{"compound": "Ru-doped Σ13 (431)[-111] symmetric tilt grain boundary in fcc Cu", "system": "solute coverage of one atom per 0.98 nm²", "method": "r²SCAN", "remark": "not checked against measurements", "ΔE_seg,FS from substitutional bulk Cu, solute in as-cleaved position, negative if bound [eV]": 0.41}
{"compound": "Zn at the coincidence interface of Cu(111) with Ta-terminated WC-type TaN(0001)", "system": "one solute atom per 0.66 nm², matched at 4:3 surface cells, rotated by 30°, TaN strained by -0.6% and -0.6%", "method": "r²SCAN", "remark": "not checked against measurements; an idealized interface, with no sites tried inside the TaN; the host has moments that may be an artifact; the conductor would break within itself first", "free-surface segregation energy, solute on the TaN fracture surface, referenced to a substitutional site in bulk copper (negative if bound) [eV]": -0.28}